Calculated properties

When TiW3Cu4 (I4mm, No. 107) is calculated with PET-MAD-S 1.6 (machine-learned potential), the bulk modulus is 178 GPa.
When Cd4S2TeSe (I-42m, No. 121) is calculated with PET-OMat-S+D3(BJ) (machine-learned potential), the bulk modulus is 51 GPa.
When diamond-cubic germanium (Fd-3m, No. 227) is calculated with GFN1-xTB (tight binding), the bulk modulus is 70 GPa. Measurements on it find a bulk modulus of 75 GPa (diamond, single crystal, adiabatic).
We ran GGA-PBEsol on FeCo2Ni (P4/mmm, No. 123) and found that its bulk modulus is 213 GPa.